Q: What does G0W0@HSE06 with spin-orbit coupling give for PbS3 (P21/m)?
A: The signed inversion gap at the G0W0 level (negative when bands are inverted) is 1.06 eV and the G₀W₀ margin of the topological class is 1.06 eV.